First-principles data

Ag12 Al5 La2 (space group R$\bar{3}$m); r2SCAN; CIELAB lightness L* 82; CIE a* 2; CIELAB b* 6; C* 7
GaTa4Se8 (space group F-43m); r2SCAN; CIELAB lightness L* 65; CIE a* 3; CIELAB b* 2; C* 3